Simulation summary

At the r2SCAN+rVV10//rev-vdW-DF2 level, the reaction TiCpCl3* + Al* → TiCpCl2* + AlCl* on Al-terminated γ-TiAl(110) (remark: this method puts whole depositions too far uphill; the energy of spin polarization is rev-vdW-DF2's; the slab's lower magnetic state isn't used) shows a surface reaction energy ΔE, each adsorbate in its own cell of -1.91 eV.

According to ωB97M-V//ωB97X-D3(BJ), the gas-phase dissociative ionization e⁻ + Zn(allyl)2 → Zn(allyl) + allyl⁺ + 2 e⁻ (remark: not checked against measurements) has a 0 K thermochemical limit for the reaction of 10.36 eV.

At the scalar-relativistic r2SCAN level, an isolated neutral Li–Be atom pair (lowest state identified, negative values mean the beryllium end is negative) shows a dipole moment with the atoms 0.05 Å apart of 0.01 D, a dipole moment with the atoms 0.07 Å apart of 0.04 D, a dipole moment with the atoms 0.1 Å apart of 0.28 D, a dipole moment with the atoms 0.125 Å apart of -0.19 D, a dipole moment with the atoms 0.15 Å apart of -0.27 D and a dipole moment with the atoms 0.2 Å apart of -0.44 D.

According to r2SCAN meta-GGA, the 12 O atoms (those within 4 Å of the defect) at an O vacancy holding one H (charge -1; as H on metal; the missing O was bonded to 1 Ga and 2 Zn; nearest metals Zn at 1.8 Å, Zn at 2.1 Å, Zn at 2.7 Å, Zn at 2.7 Å and Ga at 2.9 Å) in amorphous Ga-Zn oxide (Ga:Zn = 1:5) (remark: not checked against measurements; a learned potential made the glass; metals trap two of the electrons, and in HSE06 such forms are almost never as stable as charge +1; without the cell's charged background, about 0.2 eV higher per unit of positive charge) has an average initial-state O 1s core-level binding energy shift relative to the same atoms in the defect-free structure of -0.04 eV.

According to HSE06 hybrid DFT, wurtzite Al0.67Sc0.33N co-doped with Ca on 2.08% of cation sites and O on 2.08% of anion sites (unstressed single-domain crystal, disorder represented by a single Al31Sc16CaN47O quasirandom cell) (remark: not checked against measurements) has a piezoelectric modulus e33 of 2.70 C/m2, a piezoelectric modulus e31 of -0.74 C/m2, a piezoelectric modulus e15 of -0.24 C/m2 and an effective piezoelectric stress coefficient e31,f of a clamped film of -2.59 C/m2.

According to LDA on r2SCAN+rVV10 geometries, a free-standing (112) film of 10 cation layers cut from tetragonal (P42/nmc) HfO2 (indexed on a 3.6 × 3.6 × 5.2 Å cell, bare) (remark: not checked against measurements) has a polymorph energy of the bulk from which the slab was cut, measured from the monoclinic (P21/c) bulk of 114.6 meV per cation.

According to r2SCAN+rVV10 with HSE06 band edges, a chromium-for-molybdenum substitution in 2H-molybdenum(IV) selenide (P63/mmc) (best-case growth conditions for incorporation, μ_Cr = -2.11 eV and μ_Mo = -2.27 eV with the elemental standard states as zero) (remark: a lower state may be missing; not checked against measurements) has a ΔE_f(q = 0) with the Fermi energy at the VBM of 0.95 eV and a defect formation energy with E_F halfway between the VBM and CBM of 0.95 eV.

According to a mean-field microkinetic model on optB88-vdW//rev-vdW-DF2 (worse than guessing on published processes), thermal NiSi ALD (substrate: Ni/Si-terminated NiSi(111), first pulse: CpNi(NO), second pulse: SiH4) (doses: 10 Pa for 2 s then 100 Pa for 10 s, with 5 s purges) (remark: this model missed its lab check; the model has no sink for the precursor's carbon, so any that stays limits growth; saturation is unsure, as dense layers rebuild the surface; no growth of NiSi, with solid SiO2 favoured; that may be false, as this functional puts deposition too far uphill; not yet steady) has a net Ni gain per ALD cycle at a substrate temperature of 300 °C of 0.00 atoms/nm² and a net Si gain per ALD cycle at a substrate temperature of 300 °C of 0.00 atoms/nm².

According to rev-vdW-DF2, Cp adsorbed on Mo(110) precovered with 11.4 O per nm² (slab area 1.75 × 10⁻¹⁴ cm² per cell) (remark: this method missed its lab check on clean surfaces; the layer has a lower arrangement that the search missed) has a reaction energy of formation from gaseous CH4 and gaseous H2 of 4.44 eV.

According to r2SCAN+rVV10, anatase TiO2 with 1 B for Ti and 1 F for O in 8 formula units (lowest arrangement found, stress-free, space group P1) (remark: not checked against measurements) has an effective number of neighbours coordinating titanium of 5.7, a maximum displacement of titanium atoms from their ideal sites of 0.16 angstrom, a maximum displacement of fluorine atoms from their ideal sites of 0.37 angstrom and a maximum displacement of oxygen atoms from their ideal sites of 0.46 angstrom.

At the HSE06 hybrid DFT level, interstitial manganese in elemental silicon (charge 0, spin 3/2, about C3v symmetry, nucleus: Si with 4 Si at 2.35 to 2.36 Å, 4.5 Å from the atom with the most spin, mean of 6 alike) (remark: the isotropic part lacks core polarization) shows a smallest-magnitude principal value of the ²⁹Si hyperfine tensor of 5.62 MHz, a ²⁹Si A-tensor principal component of second-largest magnitude of 6.31 MHz and a largest-magnitude principal value of the ²⁹Si hyperfine tensor of 6.45 MHz.

According to LAK + Boltzmann transport, Mo/Si-terminated A15 Mo3Si(100) with a flat, clean surface (1×1 surface unit cell) (remark: the same calculation in r2SCAN missed its lab check on pure metals) has a surface diffuseness 1 − p (0 = fully specular) of 0.104, an excess resistivity × film thickness per surface, thick-film limit, mean over current directions of 2.10 μΩ cm nm, a Δρ·d per surface (thick-film limit, current along the less resistive of two orthogonal surface axes) of 2.05 μΩ cm nm, a per-surface coefficient of the 1/d term in the resistivity of a thick film of thickness d, along the more resistive of two perpendicular in-plane axes of 2.14 μΩ cm nm, a non-specularity 1 − p of electron scattering, unrelaxed geometry (0 if specular) of 0.120 and a Δρ·d per surface, thick-film limit, p = 0 of 20.15 μΩ cm nm.

According to r2SCAN on r2SCAN+rVV10 geometries, the reaction Si-H + H2O → Si-OH + H2 of one molecule with one Si-H bond in amorphous SiCN:H with a hydrogen content of 21 at.% (simulation cell Si46N32C26H28) (H bound to 1 Si is displaced from Si with 1 H and 3 N ligands, at a single representative 1.46 Å bond) (remark: the same calculation in r2SCAN+rVV10 missed its lab check on reaction energies; the glass is a bond-switching model; this glass's gap and easiest reactions may be those of defects) has a reaction energy ΔE (from the isolated molecule and bare glass, byproduct released as gas, negative if favorable) of -0.72 eV.

At the transition-state theory on rev-vdW-DF2//r2SCAN+rVV10 level, the etch step (*O)SiF3 + CF4(g) → *OCF3 + SiF4(g) (CF4 breaking the last Si-O back bond; once the site has reacted with 2 HF) on a-SiO2 (4.1 OH/nm²) (Si center with bond distances of 1.56, 1.57 and 1.57 Å to F and 1.60 Å to O before reaction, 1.60 Å bond cleaved, 1.45 nm² simulation cell) (remark: r2SCAN+rVV10 missed its lab check on barriers; one patch of a glass that a learned potential made; one site of one small amorphous model; the surface is metastable, as it has a lower form) shows a common logarithm of the rate in s⁻¹ per empty site for crossing the barrier from the gas at 1 Torr and 25 °C of -40.9, a common logarithm of the rate in s⁻¹ per empty site for crossing the barrier from the gas at 1 Torr and 250 °C of -22.6, a common logarithm of the rate in s⁻¹ per empty site for crossing the barrier from the gas at 1 Torr and 600 °C of -12.7, a base-10 logarithm of the first-order rate constant in s⁻¹ for reaction of the adsorbed reactant at 25 °C of -33.3 and a base-10 logarithm of the first-order rate constant in s⁻¹ for reaction of the adsorbed reactant at 250 °C of -14.0.

According to HISS, an O vacancy near the interface of amorphous Al2O3 on cubic bixbyite In2O3(001) (4.7 Å into the bixbyite In2O3 from interface 1, at a site bonded to 4 In, Fermi level at the VBM of bixbyite In2O3, against O2 molecules) (remark: one site in one model; not checked against measurements) has a formation energy for a defect charge of +2 of -2.11 eV, a formation energy for a defect charge of +1 of 1.20 eV and a formation energy for a defect charge of 0 of 4.59 eV.

According to DFT (PBEsol), wurtzite AlN with Zn on 8.33% of the cation sites and Si on 8.33% of the cation sites ((0001) film at +2% biaxial strain, one quasi-random Al40Zn4Si4N48 cell, uniform polarization reversal through the layered hexagonal structure) (remark: the same calculation in r2SCAN+rVV10 missed its lab check; real films switch at far lower fields) has an E_c (intrinsic, max. path slope, forward) of 27.5 MV/cm and an intrinsic coercive field from max. dE/dP along the path, backward switching of 28.0 MV/cm.